Formula  Theory  Remark  Static dielectric constant
glassy Te-Se-As (37 at.% Se and 5 at.% As, balance Te)  r2SCAN  a learned potential made the glass  24.5